{"compound": "tetragonal MoRh", "space_group": "P4/mmm", "method": "vdW-DF2", "volume [Å³ per atom]": 15.8}